Within r2SCAN meta-GGA, SiC (P21, monoclinic) is found to have a rigidity modulus of 179 GPa and a modulus of elasticity of 420 GPa. When SiC (phase not stated) is measured, the shear modulus is 170 GPa (ceramic, sintered plate, average of nine points, ultrasonic pulse-echo) and the Young's modulus is 450 GPa (bulk form).